Calculated properties

We ran GGA-PBEsol on the (100) surface of Li4NiPdAs4 [C2/m] (12.6 Å film) and found that its specific surface energy is 0.35 J m-2.
When the (11-20) surface of millerite (NiS) [R3m] (4.7 Å film) is calculated with GGA-PBEsol, the specific surface energy is 0.88 J m-2.
When the (100) face of orthorhombic CaAg [Cmcm] (8.1 Å thick film) is calculated with GGA-PBEsol, the specific surface energy is 0.76 J m-2.
When the (11-20) surface of ZrWN2 [P-6m2] (5.5 Å film) is calculated with PET-OMAD-S (machine-learned potential), the specific surface energy is 1.06 J m-2.
When the (11-20) face of rhombohedral AgCrSeTe [R3m] (3.8 Å thick film) is calculated with PET-OMat-S (machine-learned potential), the specific surface energy is 0.27 J m-2.
When the (11-20) face of trigonal Pd2AgSn2 [P3m1] (4.4 Å thick film) is calculated with GGA-PBE (remark: doubtful: it includes the strain energy of another functional's geometry), the specific surface energy is 0.76 J m-2.
In experiments on the (110) surface of ZnSe (F-43m), the surface energy is 0.6 J/m² ((110) face, fracture energy, fracture experiments). We ran GGA-PBE on the (110) face of zincblende zinc selenide [F-43m] (8.1 Å thick film) and found that its specific surface energy is 0.30 J m-2.
We ran SevenNet-l3i5 (machine-learned potential) on the (100) face of monoclinic IrCoSi2 [P21] (9.2 Å thick film) and found that its specific surface energy is 1.65 J m-2.
We ran r²SCAN on the (111) face of AuCu3-type LuGa3 (4.8 Å thick film) and found that its specific surface energy is 1.05 J m-2.
We ran LDA on the (001) face of rocksalt zirconium nitride (6.8 Å thick film) (remark: doubtful: it includes the strain energy of another functional's geometry) and found that its specific surface energy is 1.81 J m-2.
When the (100) face of orthorhombic CoNiSi4 [Pmmn] (5.7 Å thick film) is calculated with LDA (remark: doubtful: it includes the strain energy of another functional's geometry), the specific surface energy is 1.99 J m-2.
We ran r²SCAN+D3(BJ) on the (11-20) surface of ScY2AlO6 [P-6m2] (3.5 Å film) and found that its specific surface energy is 1.26 J m-2.
We ran LDA on the (0001) face of hexagonal Cu3Sn [P63/mmc] (8.4 Å thick film) and found that its specific surface energy is 1.21 J m-2.
We ran GGA-PBEsol on the (110) surface of B2 CoFe [Pm-3m] (6.0 Å film) (remark: doubtful: it includes the strain energy of another functional's geometry) and found that its specific surface energy is 3.26 J m-2.
We ran PET-OMAD-S+D3(BJ) (machine-learned potential) on the (110) face of rocksalt strontium sulfide (8.6 Å thick film) and found that its specific surface energy is 1.15 J m-2.
We ran LDA on the (110) face of orthorhombic TiGeSi [F222] (4.2 Å thick film) (remark: doubtful: it includes the strain energy of another functional's geometry) and found that its specific surface energy is 2.03 J m-2.
We ran PET-OMat-S (machine-learned potential) on the (010) face of monoclinic AuAlAsBr [Cc] (13.7 Å thick film) and found that its specific surface energy is 0.22 J m-2.
When the (100) surface of ScCu3 [I4/mmm] (3.9 Å film) is calculated with LDA (remark: doubtful: it includes the strain energy of another functional's geometry), the specific surface energy is 1.62 J m-2.
When the (100) face of tetragonal sodium iron arsenide [P4/nmm] (7.9 Å thick film) is calculated with GGA-PBE (remark: doubtful), the specific surface energy is 1.02 J m-2.
We ran PET-OMat-S (machine-learned potential) on the (110) surface of LiH [Fm-3m] (14.1 Å film) and found that its specific surface energy is 0.73 J m-2.
Experimentally, Mo (Im-3m) has a mean surface energy of 1.96 J/m² (solid-vapor, at the melting point). When the (110) surface of Mo [Im-3m] (20.1 Å film) is calculated with GGA-PBE, the specific surface energy is 2.86 J m-2.
When the (100) face of melilite-type La2Si3N4O3 (7.8 Å thick film) is calculated with r²SCAN (remark: doubtful: it includes the strain energy of another functional's geometry), the specific surface energy is 2.32 J m-2.
When the (100) face of tetragonal YMnAs2 [P4/nmm] (7.7 Å thick film) is calculated with GGA-PBE, the specific surface energy is 1.17 J m-2.
We ran vdW-DF-C09 on the (100) face of orthorhombic PtNiGe [Pmmn] (5.6 Å thick film) (remark: doubtful: it includes the strain energy of another functional's geometry) and found that its specific surface energy is 1.82 J m-2.
We ran vdW-DF on the (11-20) face of hexagonal ordered Na0.75Li0.25S [P-6m2] (10.8 Å thick film) (remark: doubtful: it includes the strain energy of another functional's geometry) and found that its specific surface energy is 0.50 J m-2.
When the (11-20) surface of MgCd3ZnTe5 [R3m] (9.0 Å film) is calculated with LAK (remark: doubtful: it includes the strain energy of another functional's geometry), the specific surface energy is 0.28 J m-2.
When SiO2 (amorphous) is measured, the mean surface energy is 0.259 J/m² (296 K, surface enthalpy, dried precipitated silica gel, heat of solution calorimetry). When the (100) surface of SiO2 [P21] (4.4 Å film) is calculated with GGA-PBEsol (remark: doubtful: it includes the strain energy of another functional's geometry), the specific surface energy is 0.56 J m-2.
We ran MEAM (force field) on the (001) face of orthorhombic NiAl2 [Immm] (16.0 Å thick film) and found that its specific surface energy is 1.12 J m-2.
We ran revPBE+D3 on the (11-20) face of rhombohedral InAlAsSb [R3m] (4.3 Å thick film) (remark: doubtful: it includes the strain energy of another functional's geometry) and found that its specific surface energy is 0.53 J m-2.
When the (11-20) face of rhombohedral Sn2CGe [R3m] (4.0 Å thick film) is calculated with GGA-PBEsol (remark: doubtful: it includes the strain energy of another functional's geometry), the specific surface energy is 0.59 J m-2.
We ran PW91 on the (100) surface of WMoO4 [Cmmm] (7.0 Å film) (remark: doubtful: it includes the strain energy of another functional's geometry) and found that its specific surface energy is 1.37 J m-2.
When the (001) face of ε-FeSi-type nickel monosilicide (11.3 Å thick film) is calculated with MACE-MPA-0 (machine-learned potential), the specific surface energy is 1.24 J m-2.